We ran r²SCAN on Pd5Se2 (space group C2/c) and found that its width of the hyperbolic range of photon energy is 0.00 eV, its chroma C* is 4, its lightness L* is 75, its redness a* is 1, its yellowness b* is 3 and its least plasma energy over polarisations is 2.53 eV.
When ScMg2Sn (space group I4/mmm) is calculated with r²SCAN+rVV10, the width of the hyperbolic range of photon energy is 0.00 eV, the chroma C* is 3, the lightness L* is 76.3, the redness a* is 3, the yellowness b* is -1 and the least plasma energy over polarisations is 4.87 eV.